Computed values

Li2TaO3 (C2/m), neutral Li vacancy (site 3 of 3), 36-atom cell, from the pure elements | DFT-HSE06 (remark: doubtful: it includes the strain energy of another functional's geometry) | energy of formation: 2.09 eV
BaGe3Mg4 (P4/mmm, tetragonal), neutral germanium monovacancy (V_Ge) (8-fold site), supercell size: 32 atoms, reference: pure elements | BEEF-vdW (remark: doubtful: it includes the strain energy of another functional's geometry) | energy of formation: 2.06 eV
Mg2YSnN (P4/mmm), neutral Y vacancy, 30-atom cell, from the pure elements | DFT-r2SCAN | energy of formation: 4.69 eV
FrInTl2 (P21/m, monoclinic), neutral interstitial thallium (Tl_i), supercell size: 32 atoms, reference: pure elements | SG4 (remark: doubtful: it includes the strain energy of another functional's geometry) | energy of formation: 1.19 eV
CuPd9Zr2 (P4/mmm, tetragonal), neutral copper-on-palladium antisite (Cu_Pd) (site 2 of 4), supercell size: 24 atoms, reference: pure elements | DFT-HSE06 (remark: doubtful: it includes the strain energy of another functional's geometry) | energy of formation: 0.68 eV
Sb3Zr5 (P63/mcm, hexagonal), neutral interstitial zirconium (Zr_i), Zr-rich limit, 32-atom supercell | TPSS (remark: doubtful: it includes the strain energy of another functional's geometry) | energy of formation: 1.15 eV
beta-plutonium sesquioxide, neutral plutonium monovacancy (V_Pu), O-rich limit, 30-atom supercell | DFT-PBEsol (remark: doubtful) | energy of formation: -4.48 eV
AsHgPd5 (P4/mmm, tetragonal), neutral interstitial boron atom (B_i), supercell size: 28 atoms, reference: pure elements | MACE-MPA-0 (machine-learned potential) | energy of formation: 0.60 eV
Ga3Sb3Sc10 (P-62m, hexagonal), neutral interstitial antimony (Sb_i), supercell size: 32 atoms, reference: pure elements | DFT-PBEsol | energy of formation: -0.98 eV
I5In4Tl (Immm, orthorhombic), neutral interstitial copper atom (Cu_i), supercell size: 30 atoms, reference: pure elements | DFT-r2SCAN | energy of formation: 2.20 eV
As4In7P2Sb (P1, triclinic), neutral arsenic monovacancy (V_As) (site 3 of 4), supercell size: 42 atoms, reference: pure elements | DFT-HSE06 (remark: doubtful: it includes the strain energy of another functional's geometry) | energy of formation: 3.28 eV
Al4Cu5Ni (Cm, monoclinic), neutral aluminum monovacancy (V_Al) (next to 2 Al, 8 Cu and 1 Ni), supercell size: 30 atoms, reference: pure elements | PET-OMAD-S (machine-learned potential) | energy of formation: 2.21 eV
ScNi4Cu (F-43m), neutral Sc-on-Cu antisite, 24-atom cell, from the pure elements | DFT-HSE06 (remark: doubtful: it includes the strain energy of another functional's geometry) | energy of formation: -1.48 eV
BaMg4Pd (Pmma, orthorhombic), neutral barium monovacancy (V_Ba), supercell size: 24 atoms, reference: pure elements | PET-MAD-S 1.6 (machine-learned potential) | energy of formation: 2.11 eV
pyrite-type ruthenium diselenide, neutral ruthenium monovacancy (V_Ru), Se-rich limit, 24-atom supercell | DFT-PBEsol | energy of formation: 1.21 eV
La4Mg3 (P2/m, monoclinic), neutral lanthanum-on-magnesium antisite (La_Mg), Mg-rich limit, 28-atom supercell | DFT-HSE06 (remark: doubtful: it includes the strain energy of another functional's geometry) | energy of formation: 0.54 eV
LaRh2SiZn (P4/nmm, tetragonal), neutral interstitial hydrogen atom (H_i), supercell size: 30 atoms, reference: pure elements | DFT-HSE06 (remark: doubtful: it includes the strain energy of another functional's geometry) | energy of formation: 0.06 eV
AsCuGaPd4 (P4/mmm, tetragonal), neutral gallium monovacancy (V_Ga), supercell size: 28 atoms, reference: pure elements | r²SCAN+D3(BJ)-ATM | energy of formation: 2.05 eV
N7Ti3Zr4 (P-1, triclinic), neutral zirconium monovacancy (V_Zr) (site 1 of 2), supercell size: 28 atoms, reference: pure elements | DFT-HSE06 (remark: doubtful: it includes the strain energy of another functional's geometry) | energy of formation: 2.76 eV
Ti3Ta2NbRu6 (I4/mmm), neutral Ta-on-Ti antisite (site 1 of 2), 24-atom cell, from the pure elements | r²SCAN+SOC (remark: doubtful: it includes the strain energy of another functional's geometry) | energy of formation: 1.18 eV
C2GeSi2Sn (P1, triclinic), neutral tin-on-germanium antisite (Sn_Ge), supercell size: 24 atoms, reference: pure elements | DFT-HSE06 (remark: doubtful: it includes the strain energy of another functional's geometry) | energy of formation: 1.86 eV
AsSU (P4/nmm, tetragonal), neutral interstitial arsenic (As_i), supercell size: 24 atoms, reference: pure elements | rVV10 (remark: doubtful: it includes the strain energy of another functional's geometry) | energy of formation: 3.73 eV
AsLuPd (P31m, trigonal), neutral interstitial palladium (Pd_i), supercell size: 27 atoms, reference: pure elements | BEEF-vdW (remark: doubtful: it includes the strain energy of another functional's geometry) | energy of formation: 3.72 eV
VNbO4 (Cm), neutral V-on-Nb antisite (site 2 of 2), 36-atom cell, from the pure elements | DFT-HSE06 (remark: doubtful: it includes the strain energy of another functional's geometry) | energy of formation: 0.05 eV
C7Si5 (Pm, monoclinic), neutral carbon monovacancy (V_C) (site 6 of 7), Si-rich limit, 24-atom supercell | DFT-PBEsol | energy of formation: 2.01 eV
N3ScY2 (Cmc21, orthorhombic), neutral interstitial copper atom (Cu_i), supercell size: 36 atoms, reference: pure elements | DFT (LDA) (remark: doubtful: it includes the strain energy of another functional's geometry) | energy of formation: 2.39 eV
MoRu4Al3 (P4/mmm), neutral Al vacancy (site 2 of 3), 32-atom cell, from the pure elements | SevenNet-l3i5 (machine-learned potential) | energy of formation: 3.51 eV
La4IrPdTe2 (P2/m), neutral C interstitial, 32-atom cell, from the pure elements | DFT-PBEsol | energy of formation: 1.67 eV
FeAl2 (Fd-3m), neutral Al vacancy (12-fold site), 24-atom cell, Al-rich | DFT (LDA) (remark: doubtful: it includes the strain energy of another functional's geometry) | energy of formation: 2.43 eV
Al3Ga2Zn2 (P-1, triclinic), neutral aluminum monovacancy (V_Al) (next to 6 Al, 3 Ga and 3 Zn), supercell size: 28 atoms, reference: pure elements | DFT-r2SCAN | energy of formation: 0.29 eV
C7Ta6W (P-1, triclinic), neutral carbon monovacancy (V_C) (site 2 of 4), supercell size: 42 atoms, reference: pure elements | DFT-HSE06 (remark: doubtful: it includes the strain energy of another functional's geometry) | energy of formation: 0.51 eV
B2Ba2MgS6 (C2/m, monoclinic), neutral interstitial barium (Ba_i), supercell size: 33 atoms, reference: pure elements | DFT-PBEsol (remark: doubtful: two programs disagree under PBEsol) | energy of formation: -0.96 eV